DFT results

Task: estimate the HSE06 result for the complex formed by nitrogen replacing oxygen and a sodium interstitial defect in α-quartz silica (lowest formation energy configuration for each q) (remark: not checked against measurements).
Answer: Ω_rel at q = 0 22.4 Å³, rate of change of formation energy with (001) in-plane biaxial tensile strain at charge 0 -109 meV/%, minimum ∂E_form/∂ε over orientations, uniaxial tension along [100] with lateral relaxation, charge state 0 -81 meV/% and rate of change of the formation energy with uniaxial-stress tensile strain along [100], q = 0, highest value over orientations -17 meV/%